Calculated properties

atomistic model 2 of SiO2 on the (001) surface of silicon, mean line of the regular Si atoms inside the amorphous SiO2 in a stack by PBEsol ΔSCF on HSE06 geometries (remark: one small model of the interface; includes this model's interface dipole) -> Si 2p core-level binding energy referenced to the VBM of silicon and calibrated against one experimental peak 103.42 eV
the gas-phase reaction [MoF4]2 → 2 MoF4 by ωB97M-V//PBE0-D3(BJ) in PySCF (remark: not checked against measurements; a ground state's spin is unsure) -> dissociation enthalpy (T = 298 K) 99.7 kJ/mol
gaseous Ru(CO)2(PF3)⁻, doublet, anion of: dicarbonyl(trifluorophosphine)ruthenium by ωB97X-D3(BJ) -> center–ligand internuclear distance R(Ru–C) 1.882 Å, R_Ru–P 2.103 Å, θ_C-Ru-C 131 degrees, carbon–ruthenium–phosphorus angle 96 degrees
InGaZnO4 (amorphous), In atom (neighbours O at 2.10, 2.12, 2.15, 2.23, 2.30 and 2.32 Å; nearest metal In at 2.96 Å; 5.15 Å from the defect) at an O vacancy (charge +1; the missing O was bonded to 1 In, 1 Ga and 2 Zn; nearest metals Ga at 1.9 Å, Zn at 2.2 Å, Zn at 2.3 Å, In at 2.4 Å and Zn at 3.3 Å) by HSE06 on r2SCAN geometries (remark: a learned potential made the glass; it may ionize in a larger cell; this form is never the stable one in HSE06) -> integrated s spin density within the atom's PAW sphere 0.004 electrons, p-orbital spin population in the atom's PAW sphere 0.002 electrons, atomic d spin population ρd within the PAW radius 0.001 electrons
HfO2 (polar orthorhombic Pca2₁) doped with Ba on 3.12% of the cation sublattice and charge-balanced by vacancies on 1.56% of O sites, (001) film, equibiaxial strain +2%, one SQS realization, cell contents Hf31BaO63 by r2SCAN+rVV10 -> mean Z* of Ba 2.84 e, mean Z* of Hf 5.18 e, mean Z* of O -2.59 e
amorphous Si2N2O surface model with NH2, OH and NH groups at respective areal densities of 1.7, 3.4 and 3.4 nm⁻², reaction O-H* + MoF6 → O-MoF5* + HF, A = 1.18 nm² per cell by rev-vdW-DF2//r2SCAN+rVV10 (remark: not checked against measurements; its edge-sharing tetrahedra may be unusually reactive; one patch of a glass that a learned potential made; the slab has a lower form) -> reaction energy with the products still adsorbed, referenced to the separated reactants -1.05 eV, energy of the separated products relative to the separated reactants -0.52 eV, energy of desorption of the volatile product 0.53 eV
gas-phase ion-pair formation e⁻ + P(vinyl) → P⁻ + C2H3⁺ + e⁻ by B2GP-PLYP-D3(BJ)//ωB97X-D3(BJ) (remark: not checked against measurements) -> thermochemical onset at 0 K 11.46 eV
B2H6 adsorbed on the hydroxylated bixbyite Y2O3 (111) surface (3.1 bridging OH nm⁻²), molecularly adsorbed at 0.52 per nm² by r2SCAN+rVV10 (remark: at best metastable, as a reacted form is lower in r2SCAN+rVV10) -> total Bader charge summed over the adsorbate atoms, net of nuclear charge -0.08 e, VL shift upon adsorption 0.10 eV